When InCd2AgS4 [I-42m] is calculated with PBE0, the calculated min. direct gap is 2.428 eV, the Hill shear modulus is 17.92 GPa, the aggregate Young's modulus Y (VRH) is 48.74 GPa, the single-crystal elastic constant C11 is 71.78 GPa, the single-crystal elastic constant C12 is 51.42 GPa and the single-crystal elastic constant C13 is 51.55 GPa.